Simulation summary

formula	space group	system	theory	density of states within about 0.2 eV of the Fermi energy [states/eV per atom]	energy relative to the unstrained structure [meV/atom]	direction-averaged in-plane stress σip (positive for tension) [GPa]
NbSiAs	P4/nmm	+2% (001) biaxial strain	GGA-PBE	0.274	12.96	6.015